First-principles data

lanthanum phosphide (La3P2) (#166) by PET-OMAD-S (machine-learned potential) (remark: without LO-TO splitting) → ω_max(Γ) 257 cm^-1
YPt2Al (R-3m) by DFT-PBEsol (remark: without LO-TO splitting) → ω_max(Γ) 321 cm^-1
intermetallic Zr3PtCu2Al3 (#189) by DFT-PBEsol (remark: without LO-TO splitting) → ω_max(Γ) 357 cm^-1
intermetallic Mg3VRh4 (#166) by PET-OMat-S (machine-learned potential) (remark: without LO-TO splitting) → ω_max(Γ) 326 cm^-1
intermetallic Sc6IrCo5 (#65) by DFT-PBEsol (remark: without LO-TO splitting) → ω_max(Γ) 329 cm^-1
W4MoS7Se3 (Cm) by PET-OMat-S+D3(BJ) (machine-learned potential) (remark: without LO-TO splitting) → ω_max(Γ) 434 cm^-1
intermetallic Y3ScAg2 (#123) by DFT-PBEsol (remark: without LO-TO splitting) → ω_max(Γ) 176 cm^-1
intermetallic NiAu5Cu6 (#65) by EAM (force field) (remark: without LO-TO splitting) → ω_max(Γ) 208 cm^-1
ordered Cd0.5Hg0.5S0.5Se0.5 (#156) by DFT-PBEsol (remark: without LO-TO splitting) → ω_max(Γ) 250 cm^-1
hafnium rhodium carbide (Hf2Rh6C) (#225) by DFT-PBEsol (remark: without LO-TO splitting) → ω_max(Γ) 593 cm^-1
intermetallic La2Ni2Ag (#127) by DFT-PBEsol (remark: without LO-TO splitting) → ω_max(Γ) 166 cm^-1
D022 WNi3 by DFT-PBEsol (remark: without LO-TO splitting) → ω_max(Γ) 269 cm^-1